Computed values

## beta-Li3Sb
HSE06 hybrid DFT results
computed largest eigenvalue gap in the neighborhood of the Fermi level: 1.294 eV
computed energy of the lowest unoccupied state relative to the highest occupied state: 1.294 eV
lab value: band gap = 1.25 eV (β)